First-principles data

formula & system & theory & remark & quadrupole coupling C_Q of ⁶⁷Zn [MHz] & field-gradient asymmetry η \\
\hline
amorphous InGaZnO4 of low density (5.53 g/cm³) & Zn atom (bonded to 4 O; 2.51 Å from the defect) at interstitial H (charge +1; as a hydroxyl; nearest metals Zn at 2.5 Å, Zn at 2.5 Å, In at 2.8 Å, Zn at 3.4 Å and In at 3.5 Å) & DFT (r2SCAN) & such values missed their lab check; a learned potential made the glass; the sign means little, as η is near 1 & 16.4 & 0.96 \\